Computed values

- clean Ir(111), band of the antisymmetric deformation of CH3 bonded to N (the lower in wavenumber of 2 such; 2 modes per cell) at the reacting site before the step SiMe3* → SiMe2* + Me* (earlier: SiMe3(NMe2) dissociates at its bond to NMe2), 1.0 nm² surface cell: rev-vdW-DF2 (remark: not checked against measurements) out-of-plane IR intensity per cell 0.4 km/mol
- amorphous SiO2 with a surface OH density of 4.1 nm⁻², band of the Si-O stretch of O bonded to Hf and Si (one mode per cell) at the reacting site before the step O-H* + (O)2Hf(NEtMe)2* → (O)3Hf(NEtMe)* + HNEtMe (earlier: Hf(NEtMe)4 binds at O-H and loses NEtMe as HNEtMe, then the grafted group loses NEtMe as HNEtMe to another O-H), 1.5 nm² surface cell: DFT (PBEsol) (remark: not checked against measurements; one small patch, and a learned potential made the glass; rough, from few k-points) integrated IR absorption intensity per cell, summed over both in-plane polarisations 1100 km/mol
- Si(100)-(2×1) with coadsorbed NH2 and H (one pair per dimer, all NH2 along one edge of the dimer row), band of the scissor of NH2 bonded to Si (3 modes per cell) at the reacting site before the step N-H* + SiMe3(NMe2) → N-SiMe3* + HNMe2, 1.2 nm² surface cell: r2SCAN+rVV10 (remark: not checked against measurements) out-of-plane IR intensity per cell 30 km/mol
- adsorbate-free monoclinic ZrO2(-111), band of the rock of CH3 bonded to Si (mixed with the antisymmetric Si-C stretch of CH3 bonded to Si; the lower in wavenumber of 2 such; 2 modes per cell) at the reacting site after the step SiMe3(NMe2) → SiMe3* + NMe2*, 1.3 nm² surface cell: rev-vdW-DF2 (remark: not checked against measurements; the product may have lower forms) out-of-plane IR intensity per cell 0.7 km/mol
- amorphous InGaZnO4 with 6.9 OH per nm², band of the Si-N stretch of N bonded to two C and Si (mixed with the symmetric N-C stretch of CH3 bonded to N; one mode per cell) at the reacting site before the step O-H* + O-SiMe2(NMe2)* → (O)2SiMe2* + HNMe2 (earlier: SiMe2(NMe2)2 binds at O-H and loses NMe2 as HNMe2), 1.2 nm² cell: DFT (PBEsol) (remark: not checked against measurements; one small patch, and a learned potential made the glass) out-of-plane IR intensity per cell 10 km/mol
- Ge(100)-(2×1) with coadsorbed SH and H (one pair per dimer, all SH along one edge of the dimer row), band of the rock of CH3 bonded to Si (the highest in wavenumber of 3 such; 3 modes per cell) at the reacting site after the step S-H* + SiMe3(NMe2) → S-SiMe3* + HNMe2, 1.3 nm² surface cell: rev-vdW-DF2 (remark: not checked against measurements; the product may have lower forms) out-of-plane IR intensity per cell 82 km/mol
- β-Si3N4(0001) with surface densities of 6.0 nm⁻² for NH2 and 6.0 nm⁻² for NH, band of the symmetric Si-N stretch of NH bonded to two Si (mixed with the symmetric Si-O stretch of O bonded to C and Si; one mode per cell) at the reacting site after the step N-H* + SiPh(OMe)3 → N-SiPh(OMe)2* + MeOH, 1.5 nm² surface cell: DFT (PBEsol) (remark: not checked against measurements; the product may have lower forms; rough, from few k-points) integrated IR absorption intensity per cell, summed over both in-plane polarisations 18 km/mol
- hydroxylated (-111) surface of monoclinic HfO2 with 2.3 terminal OH/nm² and 2.3 bridging OH/nm², band of the symmetric N-C stretch of CH3 bonded to N (one mode per cell) at the reacting site after the step O-H* + SiMe2(NMe2)2 → O-SiMe2(NMe2)* + HNMe2, 1.3 nm² surface cell: DFT (PBEsol) (remark: not checked against measurements; the product may have lower forms; rough, from few k-points) integrated IR absorption intensity per cell, summed over both in-plane polarisations 63 km/mol
- hydroxylated α-Al2O3(0001) (5.1 terminal OH/nm², 5.1 bridging OH/nm²), band of the antisymmetric Al-O stretch of OH bonded to three Al (mixed with the bend of OH bonded to Al; motion of the slab's own bonds; 9 modes per cell), 1.4 nm² surface cell: DFT (PBEsol) (remark: not checked against measurements; rough, from few k-points) integrated IR absorption intensity per cell, summed over both in-plane polarisations 2100 km/mol
- clean Si0.25Ge0.75(001)-2×1, band of the twist of SiH2 bonded to C and Si (mixed with the bend of SiH bonded to two Ge and Si; rock of CH3 bonded to Si; one mode per cell) at the reacting site after the step SiH3CH3(g) → SiH2CH3* + H* (at the two atoms of one dimer (bare Si and bare Si)), 2.5 nm² cell: r2SCAN+rVV10 (remark: not checked against measurements; the product may have lower forms) out-of-plane IR intensity per cell 0.0 km/mol
- GaN(10-10), with one NH2 on each top Ga and one H on each top N, band of the antisymmetric Si-C stretch of CH3 bonded to Si (mixed with the rock of CH3 bonded to Si; 2 modes per cell) at the reacting site after the step N-H* + SiMe3(NMe2) → N-SiMe3* + HNMe2, 1.0 nm² cell: DFT (PBEsol) (remark: not checked against measurements; another conformer than in r2SCAN+rVV10; the product may have lower forms; rough, from few k-points) integrated IR absorption intensity per cell, summed over both in-plane polarisations 13 km/mol
- Ru(0001) surface with a (2×2) overlayer of O in hcp hollows at 0.25 ML coverage, band of the Al-C stretch of CH3 bonded to Al (mixed with the rock of CH3 bonded to Al; one mode per cell) at the reacting site after the step AlMe3 → AlMe2* + Me*, 1.0 nm² surface cell: r2SCAN+rVV10 (remark: not checked against measurements; the product may have lower forms) out-of-plane IR intensity per cell 8.1 km/mol
- AlN(10-10) with 1 ML NH2 atop surface Al and 1 ML H atop surface N (one per site), band of the N-H stretch of hydrogen-bonded NH bonded to three Al (one mode per cell) at the reacting site before the step N-H* + N-Hf(NH2)3* → (N)2Hf(NH2)2* + NH3 (earlier: HfCl4 binds at N-H and loses Cl as HCl, then NH3 replaces the grafted group's Cl with NH2, releasing HCl (three times)), 0.9 nm² surface cell: DFT (PBEsol) (remark: not checked against measurements; another conformer than in r2SCAN+rVV10) out-of-plane IR intensity per cell 36 km/mol